DFT results

1. InAl3N4 (space group R3m), +3.6% biaxial strain in the (0001) plane, other dimensions held: WC calculated minimum direct energy gap 1.392 eV
2. ordered Hg$_{0.25}$Zn$_{0.75}$S$_{0.5}$Se$_{0.5}$ (space group No. 38): HSE06 calculated minimum direct energy gap 1.579 eV
3. ordered RbNa$_{0.5}$Li$_{0.5}$ZnO$_{2}$ (space group No. 8): r²SCAN+rVV10 calculated minimum direct energy gap 2.299 eV
4. ordered In$_{0.25}$Ga$_{0.25}$Al$_{0.5}$N (space group No. 121): WC calculated minimum direct energy gap 1.864 eV